Calculated properties

According to rVV10, Mo4Se6TeS [P1] has an E_form of -0.48 eV/atom.
According to r2SCAN meta-GGA, La3In2Ga2 (010) [C2/m] (slab thickness = 10.4 Å) has a D(E) averaged from about 0.2 eV below to about 0.2 eV above EF of 0.848 states/eV per atom.
According to r2SCAN+D3(BJ)-ATM, the point defect Bi_Zr (site 1 of 4) in HfZr4Se7Te3 [P3m1] (8.33% Bi doping) (remark: doubtful: the average over energy may be far from the value at the Fermi level itself, and can even change the other way) has a D(E) averaged from about 0.4 eV below to about 0.4 eV above EF of 0.177 states/eV per atom.
According to HSE06 hybrid DFT, the point defect W_Nb (site 2 of 2) in Ti2HfNb2C5 [R3m] (substitution level 1/8) has a D(E) averaged from about 0.4 eV below to about 0.4 eV above EF of 0.211 states/eV per atom.
At the r2SCAN+D3(BJ) level, a neutral In interstitial in In4P3As [P3m1] (32-atom cell, from the pure elements) (remark: doubtful) shows a defect formation enthalpy ΔHf of 2.85 eV.
At the DFT (PBEsol) level, the neutral point defect V_Co in RuIrCo [I4mm] (27-atom supercell) (remark: doubtful) shows a total spin magnetic moment of the cell of 8.991 μ_B.
According to r2SCAN meta-GGA, the point defect Sn_Ti in Ti2C [I4_1/amd] (substitution level 1/16) has a lattice parameter a of 6.116 angstrom, a cell parameter along the c axis of 8.643 angstrom, a mean dopant–neighbour distance over the 3 closest atoms of 2.384 angstrom and a volume change per atom of 0.930 %.
At the DFT (PBEsol) level, Hf2ZrNi (001) [Pnma] (slab thickness = 8.6 Å) shows a computed band gap of 0.00 eV.